Simulation summary

When a slab model of the (10-10) surface of Mn2AlO6 (thickness t ≈ 8 Å (ordered-cell indices), Zn substitution at the outermost Mn sites) is calculated with EV93, the net magnetization is 0.13 μB/atom.

When Ta-site Sc (site 1 of 3) in monoclinic Ti5Ta5W2 (space group C2/m, No. 12) (1 out of 15) is calculated with PBEsol, the average DOS within approximately ±0.4 eV of the Fermi level is 1.374 states/eV per atom.

When a neutral Cu vacancy (next to 5 Cu, 4 Ga and 2 Sc) in monoclinic Sc3Cu6Ga5 (space group C2/m, No. 12) (pure-element reservoirs, 28-atom supercell) is calculated with SOGGA (remark: doubtful: it includes the strain energy of another functional's geometry), the formation energy E_f is 1.33 eV.

When Ga-site Zn in monoclinic La6AuGa (space group C2/m, No. 12) (1 out of 4) is calculated with PBEsol, the average DOS within approximately ±0.4 eV of the Fermi level is 1.225 states/eV per atom.

When a neutral Te-on-Ir antisite in orthorhombic La7Ir2Te2 (space group Imm2, No. 44) (pure-element reservoirs, 33-atom supercell) is calculated with PBEsol, the formation energy E_f is -1.14 eV.

We ran HSE06 on monoclinic Ag2Cu3Al(110) (space group P2/m, No. 10) (9.4 Å thin film) and found that its average DOS within approximately ±0.2 eV of the Fermi level is 0.266 states/eV per atom.

We ran LDA on monoclinic Zr2NiSi2(010) (space group C2/m, No. 12) (3.9 Å thin film) and found that its average DOS within approximately ±0.2 eV of the Fermi level is 0.765 states/eV per atom.

As measured, TiCu (P4/mmm) has a = 3.14, c = 2.856 Å (δ, L1_0). As measured, TiCu (amorphous) has a density of 6.25 g/cm³. When δ-TiCu (space group P4/mmm) is calculated with r2SCAN, the unit cell dimension a is 2.735 angstrom, the c-axis lattice parameter is 3.764 angstrom, the density is 6.571 g cm⁻³, the mean NN distance is 2.699 angstrom and the mean interatomic distance between titanium and its 12 nearest neighbouring atoms is 2.711 angstrom.

We ran BEEF-vdW on a neutral Al vacancy (10-fold site) in Y3Ru2Al9 (space group Immm) (42-atom cell) and found that its average DOS within approximately ±0.4 eV of the Fermi level is 0.484 states/eV per atom.

We ran PBEsol on Ba-site Ca in tetragonal BaGd2PdO5 (space group P4/mbm, No. 127) (1 out of 4) and found that its net spin magnetisation per cell is 56 Bohr magnetons and its largest local magnetic moment (spin contribution) is 6.830 Bohr magnetons.

We ran PBEsol on PbNb2V2O11 (space group R-3m) and found that its formation enthalpy is -2.44 eV/atom.

When orthorhombic NbV2C(010) (space group Cmcm, No. 63) (4.4 Å thin film) is calculated with r2SCAN, the mean NN distance is 2.240 angstrom, the slab thickness between the outermost nuclei is 3.346 angstrom and the minimum interatomic distance is 2.228 angstrom.

When Cd substituting for In (next to 1 Al, 5 In and 8 Pd) in Pd4In3Al (space group P4/mmm) (1 in 12) is calculated with HSE06, the substitution energy E_sub is 0.10 eV.

We ran PBEsol on orthorhombic Ag3Cu4 (space group Fmmm, No. 69) (remark: doubtful) and found that its average DOS within approximately ±0.4 eV of the Fermi level is 0.306 states/eV per atom.

When monoclinic Sc3Zn7Ga2 (space group C2/m, No. 12) is calculated with HSE12s, the average DOS within approximately ±0.4 eV of the Fermi level is 0.496 states/eV per atom.

We ran r2SCAN on Ti4AgAu3Zn8 (space group I4/mmm) (remark: doubtful: it includes the strain energy of another functional's geometry) and found that its energy relative to the composition-weighted average of TiAuZn2 and TiAgZn2 in their P4/mmm forms is 5.319 meV atom⁻¹.